Calculated properties

* α-O3SiSr, neutral missing Si atom, at the Si-rich extreme: r2SCAN+rVV10 formation enthalpy 11.85 eV
* Sn6SiO8 [P63mc]: r2SCAN net magnetic moment μ 0.00 μ_B/atom
* BeK6O4 [No. 186], (10-11) surface plane: r2SCAN+rVV10 (remark: perhaps lowered by a distortion) surface formation energy 0.43 J/m^2
* Ba3O7Zr2 [No. 139], (101) surface plane: r2SCAN+rVV10 surface formation energy 1.23 J/m^2
* Li7TaO6 [P1], (010) surface: r2SCAN surface formation energy 0.96 J/m^2
* Mn2Sb2Sr [No. 164]: r2SCAN+rVV10 net magnetic moment μ 0.00 μ_B/atom
* Ag2HgSSe3Si [No. 8]: DD-RSH-CAM with spin-orbit coupling calculated difference between the lowest direct and fundamental band gaps (E_dir − E_g) in DD-RSH-CAM 0.13 eV
* Ba2OSe [P4/nmm]: r2SCAN+rVV10 single-particle level of the hole polaron measured from the VBM 0.84 eV, self-trapping energy for holes 0.20 eV